Computed values

formula & symmetry & functional & result \\
\hline
ScRbCs2F6(110) surface & Fm-3m, #225 & r2SCAN & surface energy σ 0.3 J m-2 \\
RaOs2O6 & P212121 & r2SCAN & magnetic moment 0.0 μ_B/atom \\
CuNiFe2Y2Er2C4 & P-4m2, #115 & r2SCAN & average volume per atom 15 Å³/atom \\
HfNiBi2O6 & P-1, #2 & r2SCAN+U+rVV10 & theoretical band-gap energy 1.9 eV \\
MnLaSrSbO6 & Pc, #7 & r2SCAN+U & bulk modulus B 143 GPa \\
Lu2MoFe3 & R-3m & PBEsol & average volume per atom 15 Å³/atom \\
Pb2Mn11As6 & P4mm, #99 & r2SCAN & magnetization μ_0M (r2SCAN) 0.13 T \\
GaTi2SiN5 & C2221 & r2SCAN & mass per unit volume 4.71 g/cc; energy above the convex hull of competing phases 140 meV/atom; cohesive energy per atom 5.76 eV/atom; DOS at the Fermi level 0.11 per eV per atom \\